DFT results

When YScIn2N4 in R-3m, No. 166 (-0.8% strain applied along the [0001] axis) is calculated with DFT (r2SCAN), the calculated band-gap energy is 2.39 eV.
We ran GW (G0W0 from HSE06) on NbIrSi in F-43m, No. 216 and found that its calculated band-gap energy is 0.94 eV.
We ran DFT (r2SCAN) on Y2ZnSi in Amm2, No. 38 and found that its calculated band-gap energy is 0.00 eV.
We ran hybrid DFT (HSE06) on LaPtSn in P-6m2 and found that its calculated band-gap energy is 0.00 eV.
We ran hybrid DFT (HSE06) on KNa2PO4 in I-42m, No. 121 (in the KNa2AsO4 lattice) and found that its calculated band-gap energy is 5.59 eV.
When half-Heusler TaPtGa (-1% strain applied along the [110] axis) is calculated with DD-RSH-CAM, the calculated band-gap energy is 1.03 eV.
We ran hybrid DFT (HSE06) on MgNi2Al in Fm-3m, No. 225 and found that its calculated band-gap energy is 0.00 eV.
When SrN3Cl in P21/m is calculated with B3LYP+SOC, the calculated band-gap energy is 5.98 eV.